Simulation summary

Within HSE06, TiVW2N4 (Amm2) is found to have an enthalpy of formation of -0.96 eV atom⁻¹.
monoclinic InSbS4 (#10) (-0.5% uniaxial strain along [010]) was studied in MACE-MPA-0+D3(BJ) (machine-learned potential) (remark: doubtful: it relaxed to a cell whose proportions differ from the given one's by over 8%; without LO-TO splitting), where its highest-frequency Γ mode without LO–TO splitting equals 306 cm^-1.